DFT results

Formula  Case  Method  Remark  Result
clean Ru(0001)  inhibitor layer of pinacolborane (bound by HBpin → BC6H12O2* + ½ H2), 1.57 nm² of surface per supercell  RPBE//r2SCAN+rVV10  r2SCAN+rVV10 missed its lab check on layers' densities and losses  saturation density of molecules, until sites are exhausted or further molecules bind over 1.3 eV more weakly than the first 2.5 molecules per nm²
pristine (100) surface of TiN  inhibitor layer of phenol (bound by phenol → C6H5O* + ½ H2), 1.78 nm² of surface per supercell  optB88-vdW//r2SCAN+rVV10  r2SCAN+rVV10 missed its lab check on layers' densities and losses; its electronic state is in doubt  saturation density of molecules, until sites are exhausted or further molecules bind over 1.3 eV more weakly than the first 5.6 molecules per nm²
bare cubic TaN(100), distorted  inhibitor layer of (dimethylamino)trimethylsilane (bound by SiMe3(NMe2) → SiC5H14N* + ½ H2), 1.54 nm² cell  rev-vdW-DF2//r2SCAN+rVV10  r2SCAN+rVV10 missed its lab check on layers' densities and losses; its electronic state is in doubt  saturation density of molecules, until sites are exhausted or further molecules bind over 0.7 eV more weakly than the first 1.9 molecules per nm²
clean Mo(110)  inhibitor layer of benzenethiol (bound by PhSH → C6H5S* + ½ H2), 1.54 nm² of surface per supercell  RPBE//r2SCAN+rVV10  r2SCAN+rVV10 missed its lab check on layers' densities and losses  saturation density of molecules, until sites are exhausted or further molecules bind over 2.0 eV more weakly than the first 2.0 molecules per nm²
clean W(110)  inhibitor layer of butanethiol (bound by BuSH → C4H9S* + ½ H2), 1.48 nm² of surface per supercell  r2SCAN+rVV10  this method missed its lab check on layers' densities and losses  saturation density of molecules, until sites are exhausted or further molecules bind over 2.0 eV more weakly than the first 6.1 molecules per nm²
clean Cu(111)  inhibitor layer of isopropanol (bound by iPrOH → C3H7O* + ½ H2), 1.48 nm² of surface per supercell  rev-vdW-DF2//r2SCAN+rVV10  r2SCAN+rVV10 missed its lab check on layers' densities and losses  saturation density of molecules, until sites are exhausted or further molecules bind over 0.5 eV more weakly than the first 3.4 molecules per nm²
OH-terminated amorphous HfO₂ (6.7 OH nm⁻²)  inhibitor layer of (dimethylamino)dimethyl(3,3,3-trifluoropropyl)silane (bound by SiMe2(C2H4CF3)(NMe2) + H* → SiC5H10F3* + C2H7N), 1.19 nm² of surface per supercell  optB88-vdW//r2SCAN+rVV10  r2SCAN+rVV10 missed its lab check on layers' densities and losses; one patch of a glass that a learned potential made  saturation density of molecules, until sites are exhausted or further molecules bind over 0.5 eV more weakly than the first 1.7 molecules per nm²
GaN(0001), with OH on three in four of the top Ga atoms and H2O on the rest  inhibitor layer of butanethiol (bound by BuSH + OH* → C4H9S* + H2O), 1.05 nm² cell  r2SCAN+rVV10  this method missed its lab check on layers' densities and losses; another form might fill its gaps; the slab has a lower form; this layer may not form  saturation density of molecules, until sites are exhausted or further molecules bind over 0.6 eV more weakly than the first 2.9 molecules per nm²
Si₀.₅Ge₀.₅(100):OH,H with OH on Si and H on Ge in each dimer, alternating sides along the row  inhibitor layer of (dimethylamino)trimethylsilane (bound by SiMe3(NMe2) + H* → SiC3H9* + C2H7N), 1.22 nm² of surface per supercell  optB88-vdW//r2SCAN+rVV10  r2SCAN+rVV10 missed its lab check on layers' densities and losses  saturation density of molecules, until sites are exhausted or further molecules bind over 0.5 eV more weakly than the first 3.3 molecules per nm²